Calculated properties

| crystal | space group | case | theory | remark | result |
|---|---|---|---|---|---|
| Ag8Sb | I4/mmm, tetragonal | - | PBEsol | - | D(E) averaged from about 0.2 eV below to about 0.2 eV above EF 0.277 states/eV per atom |
| ordered In0.125Al0.875P0.375As0.625 | Cm, monoclinic | neutral phosphorus vacancy defect (VP) (next to 2 Al and 2 In), 48-atom supercell, referenced to the pure elements | PBEsol | - | E_f 3.0 eV |
| La2O | P4/mmm, tetragonal | (110) slab, film 7.7 angstroms in thickness | PBEsol | - | E_surf 0.8 J m⁻² |
| Pb6Se5Te | P-3m1, trigonal | sodium incorporated on the lead sublattice (NaPb) (site 1 of 3), on 1 of 18 sublattice sites | HSE06 | doubtful: it includes the strain energy of another functional's geometry | ΔE_sub -0.4 eV |
| InCu2Ce | Fm-3m, cubic | - | r2SCAN | doubtful: it includes the strain energy of another functional's geometry | formation enthalpy -0.3 eV atom⁻¹ |
| La4HfAs5 | I4 | - | MS1 | - | D(E) averaged from about 0.2 eV below to about 0.2 eV above EF 0.234 states/eV per atom |
| IrRuMoW | Pmmm, orthorhombic | palladium incorporated on the ruthenium sublattice (PdRu), on 1 of 8 sublattice sites | r2SCAN | - | D(E) averaged from about 0.4 eV below to about 0.4 eV above EF 0.681 states/eV per atom |
| Au2SnSb2 | R-3m | (11-20) surface, 8.2 Å film | MS-B86bl | doubtful: it includes the strain energy of another functional's geometry | E_surf 0.5 J m⁻² |
| HfFe2Si2 | Pbcm, orthorhombic | - | PBEsol+SOC | - | magnetization M 0.2 μB per atom |
| Ni2PtRu | P4/mmm, tetragonal | (110) slab, film 9.3 angstroms in thickness | r2SCAN | - | WF 5.1 eV |
| V7Co | Im-3m | Ti substituting for V (next to 8 V), 1 in 28 | PBEsol | - | ΔE_sub 0.5 eV |
| GaAl5NP3As2 | Pm, monoclinic | - | GFN1-xTB (tight binding) | - | V/N 20 Å³/atom |
| AlZr2Mg | P4/mmm, tetragonal | - | r2SCAN | - | D(E) averaged from about 0.4 eV below to about 0.4 eV above EF 0.728 states/eV per atom |
| BiTlLiCs | R3m, rhombohedral | (11-20) slab, film 7.3 angstroms in thickness | PBEsol | - | electron affinity χ 2.8 eV |
| Au3Y2Ca | P4/mmm, tetragonal | (101) slab, film 10.1 angstroms in thickness | optB88-vdW | doubtful: it includes the strain energy of another functional's geometry | E_surf 1.3 J m⁻² |
| Cu5Sc6Mg | Cmmm, orthorhombic | (010) slab, film 20.8 angstroms in thickness | BEEF-vdW | - | theoretical energy band gap 0.0 eV |
| Y2MgF8 | C2/m, monoclinic | (001) slab, film 8.6 angstroms in thickness | PBEsol | - | E_surf 0.6 J m⁻² |
| AlAu6Y | C2/m, monoclinic | - | r2SCAN | - | D(E) averaged from about 0.2 eV below to about 0.2 eV above EF 0.278 states/eV per atom; Voigt–Reuss–Hill shear modulus 22.80 GPa; Hill Young's modulus EH 64.43 GPa; Hill-averaged Poisson ratio 0.413; longitudinal sound speed in the polycrystalline material 3.236 km/s; shear sound speed (polycrystalline) 1.244 km/s |
| Pd5Co | R32, rhombohedral | nickel incorporated on the cobalt sublattice (NiCo), on 1 of 4 sublattice sites | optB88-vdW | - | D(E) averaged from about 0.4 eV below to about 0.4 eV above EF 1.494 states/eV per atom; spin polarization near the Fermi level -46.27 %; total spin moment per cell 13.66 μB; largest atomic spin magnetic moment 2.119 μB |
| La2CuO4 | Cmce | Ba substituting for La, 1 in 8 | WC | doubtful: it includes the strain energy of another functional's geometry | ΔE_sub 2.2 eV |
| ScSe | P-6m2 | (11-20) surface, 5.4 Å film | HSE06 | doubtful: it includes the strain energy of another functional's geometry | E_surf 0.8 J m⁻² |
| Fr2AsOF5 | I4mm | (100) surface, 6.4 Å film | TASK | - | electron affinity χ 0.4 eV |
| Cr2WNb | P4/mmm, tetragonal | hafnium incorporated on the tungsten sublattice (HfW), on 1 of 8 sublattice sites | SevenNet-l3i5 (machine-learned potential) | - | ΔE_sub 0.3 eV |
| TiRb2F5 | Immm, orthorhombic | (010) slab, film 6.3 angstroms in thickness | HSEsol | - | magnetization M 0.1 μB per atom |